Simulation summary

ZrPtS2Se2, sheet / DFT-PBEsol (remark: doubtful) / E_vac − E_VBM: 5.70 eV
AgInAsCl (P3m1, trigonal) / r²SCAN+rVV10 / mean atomic volume: 27.6 Å³/atom